Simulation summary

At the r2SCAN meta-GGA level, a Ga atom (bonded to 4 O; 3.01 Å from the defect) at interstitial H (charge -1; as H on metal; nearest metals In at 1.8 Å, In at 2.8 Å, Ga at 3.0 Å, Zn at 3.2 Å and In at 3.3 Å) in underdense amorphous InGaZnO4 of density 5.24 g/cm³ (remark: such values missed their lab check; a learned potential made the glass; usually not the lowest form at this charge; includes a lasting rearrangement of the glass) shows a ⁷¹Ga quadrupolar coupling constant C_Q of -20.9 MHz and an electric field gradient asymmetry parameter of 0.51.
According to optB88-vdW//rev-vdW-DF2, Al(CH3)Br2 on Al-terminated γ-TiAl(110) (remark: the same calculation in rev-vdW-DF2 missed its lab check on binding energies; some starts fell apart, so it may be short-lived) has a harmonic ΔG_ads at 200 °C, 10 Pa of -0.46 eV, a harmonic ΔG_ads at 300 °C, 10 Pa of -0.19 eV and a harmonic ΔG_ads at 400 °C, 10 Pa of 0.07 eV.
According to G0W0@r2SCAN + r2SCAN relaxation energies, Si on O's site in cubic Y2O3 (space group Ia-3) (remark: an unsure finite-size correction; the host's gap may be too narrow; the carriers probably lie mostly on the host's atoms; not converged with the cell's size; not checked against measurements) has a (4+/3+) thermodynamic transition level above the valence band edge of 3.58 eV.
According to optB88-vdW//rev-vdW-DF2, CH3CH2CH2 adsorbed on Ru(0001) (remark: the same calculation in rev-vdW-DF2 missed its lab check) has a formation energy with CH4(g) and H2(g) as reference states of 1.39 eV.